DFT results

At the r2SCAN+D3(BJ) level, Pt4S2Se5Te in P3m1 (+1.5% biaxial strain in the (0001) plane, other dimensions held) shows a mean distance to the closest neighbouring atom of 2.514 angstrom, a minimum distance from S to its nearest neighbors of 2.460 angstrom and a maximum first-shell S–neighbour separation r_max of 2.462 angstrom. At the r2SCAN level, BiBaKI6 in P312, no. 149 shows an average ε∞ of 3.640, a direction-averaged n(0) of 1.908 and a birefringence Δn (ne − no) of -0.074. At the LDA level, MgSi2 in R-3m, no. 166 shows an average volume per atom of 18.5 Å³/atom. According to r2SCAN, GaRuSr in P4/nmm, no. 129 has a density of states within about 0.2 eV of the Fermi energy of 0.600 states/eV per atom, an intraband plasma frequency ωp (isotropic average) of 3.177 eV, an intraband plasma energy for polarisation parallel to the basal plane of 3.505 eV, a c-axis Drude plasma frequency of 2.391 eV, a direction-averaged ρλ of 20.55 10⁻¹⁶ Ω m² and an ab-plane ρ × λ of 16.82 10⁻¹⁶ Ω m². At the r2SCAN+D3(BJ)-ATM level, TaTlBa2O6 in Fm-3m, no. 225 shows a computed VBM–CBM gap of 2.99 eV. At the r2SCAN+SOC level, InLu3C6N12 in R3, no. 146 shows an average volume per atom of 14.9 Å³/atom. At the MS-B86bl level, YAg2GaS4 in I-4 shows a directionally averaged hole effective mass (harmonic mean) of 2.040 m_e. According to rVV10, SnTi2Se6 in P-3m1, no. 164 has a density of states within about 0.2 eV of the Fermi energy of 0.271 states/eV per atom, an isotropic shear modulus μ (Hill approximation) of 19.60 GPa, a VRH-averaged elastic modulus E of 50.01 GPa, a c11 of 103.8 GPa, a c12 of 27.46 GPa and a c13 of 17.22 GPa.